Calculated properties

BeZn₂HgTe₄ in P4̄2m was studied in TM, where its harmonic mean of the directional hole effective masses equals 0.205 m_e.
wurtzite-kesterite silver zinc tin sulfide was studied in PBEsol, where its harmonic mean of the directional hole effective masses equals 0.246 m_e, its arithmetic mean of the Voigt and Reuss shear moduli equals 18.84 GPa, its isotropic Young's modulus in the Voigt–Reuss–Hill (VRH) scheme equals 51.54 GPa, its VRH Poisson's ratio equals 0.368 and its longitudinal acoustic velocity (polycrystalline average) equals 4.287 km s⁻¹.